{"formula": "cubic KNbO3", "case": "+1.5% biaxial strain in the (001) plane", "xc": "AM05", "E_strain [meV atom⁻¹]": 7.068, "average of the two in-plane principal stresses (tension taken as positive) [GPa]": 6.290}
{"formula": "ordered Mg0.5Hg0.5Se0.5Te0.5", "sg": "R3m, #160", "case": "-4.5% uniaxial strain along [1-100]", "xc": "MACE-MPA-0 (machine-learned potential)", "E_strain [meV atom⁻¹]": 8.170, "stress along the uniaxial loading direction (positive for tension) [GPa]": -1.682}
{"formula": "ordered Ta0.5Nb0.5ZrO4", "sg": "P-4m2, #115", "case": "at 2.5 GPa", "xc": "DFT (PBEsol)", "ΔV/V_0 [%]": -1.202}
{"formula": "Au3CuSn4", "sg": "P2/m", "case": "-1.5% uniaxial strain along [001]", "xc": "PET-OMat-S (machine-learned potential)", "average volume per atom [Å³ per atom]": 22.7}
{"formula": "V2FeAu", "sg": "P4/mmm, #123", "case": "at 8 GPa", "xc": "DFT (PBEsol)", "DOS near E_F (about ±0.2 eV) [states/eV per atom]": 1.353, "mean Fermi speed [10⁵ m/s]": 2.533, "spin polarisation near the Fermi level [%]": 11.54, "maximum spin magnetic moment on a single atom [μ_B]": 0.961}
{"formula": "LuPb2TaO6", "sg": "P4/mmm, #123", "xc": "DFT (r2SCAN)", "ρ [g/cc]": 10.03, "avg. NN distance r_NN [Å]": 2.177, "lattice constant a [Å]": 4.156, "unit cell dimension c [Å]": 8.301, "average Ta-site bond length (2 nearest neighbors) [Å]": 1.937}
{"formula": "gamma-Si3N4", "sg": "Fd-3m, #227", "case": "-1% biaxial strain in the (001) plane", "xc": "DFT (PBE)", "E_strain [meV atom⁻¹]": 3.157, "average of the two in-plane principal stresses (tension taken as positive) [GPa]": -5.926}
{"formula": "ErNi4Au", "sg": "F-43m", "xc": "DFT (PBE)", "net magnetization [μ_B/atom]": 0.67}
{"formula": "double perovskite Ba2CoMoO6", "case": "at 4.5 GPa", "xc": "DFT (PBEsol)", "calculated band gap E_g [eV]": 0.00}
{"formula": "YAl7N8", "sg": "Cmmm, #65", "xc": "DFT (PBE)", "remark": "doubtful: it includes the strain energy of another functional's geometry", "enthalpy of formation [eV atom⁻¹]": -1.35}
{"formula": "ordered Ge0.2Si0.8C", "sg": "I-4m2, #119", "case": "on the lattice of SnSi4C5", "xc": "DFT (PBE)", "avg. NN distance r_NN [Å]": 1.948, "average Ge-site bond length (4 nearest neighbors) [Å]": 2.012}
{"formula": "AuGaSe2", "sg": "P-3m1", "xc": "r2SCAN+SOC", "DOS near E_F (about ±0.2 eV) [states/eV per atom]": 0.346, "mean Fermi speed [10⁵ m/s]": 5.218}